DFT results

We ran r²SCAN on NaCu3Re6Te3S8 (space group No. 167) and found that its formation energy is -0.4 eV per atom.

We ran r²SCAN on Mg10N (space group No. 164) and found that its phonon-limited resistivity at 300 K along the best direction is 6.94 μΩ cm, its ratio of the highest to the lowest resistivity by direction is 3.63, its phonon-limited resistivity at 77 K by Ziman's formula in r2SCAN is 1.15 μΩ cm, its rise of the phonon-limited resistivity with temperature at 300 K in r2SCAN is 0.381 % per K, its Drude lifetime of the electrons at 300 K in r2SCAN is 20.9 fs and its plasma energy in r2SCAN is 5.07 eV.

We ran r²SCAN on Be3Se2S (space group Cmc21) (temperature: 300) and found that its lattice thermal conductivity along c at 300 K by the Boltzmann equation in r2SCAN is 46.44 W/(m K).

We ran r²SCAN on PbBi2S4 (space group No. 166) and found that its density is 6.61 g/cm³, its energy above competing phases is 21 meV/atom and its cohesive energy is 3.20 eV/atom. As measured, PbBi2S4 (galenobismutite, Pnma) has a density of 7.04 g/cm³.